- Cu₂BeGeTe₂Se₂ [C2]: LDA (remark: doubtful: it includes the strain energy of another functional's geometry) energy of mixing from BeCu2GeTe4 and BeCu2GeSe4 in the I-4 structure 23.27 meV/atom